Simulation summary

La$_{2}$SH$_{4}$ (R$\bar{3}$m, no. 166) by PET-OMat-S+D3(BJ) (machine-learned potential) => frequency of the lowest Γ-point optical mode (negative values denote imaginary frequencies) 82.68 cm^-1
LaScO2 (R-3m) by SevenNet-l3i5 (machine-learned potential) (remark: without LO-TO splitting) => top zone-centre optical mode 562 cm^-1
ScGa2AlN4 (P2/m) by DFT (r2SCAN) => bulk modulus B$_{0}$ 239 GPa
Al$_{4}$TaHf (F$\bar{4}$3m, no. 216) by DFT-PBEsol => average volume per atom 16 Å3/atom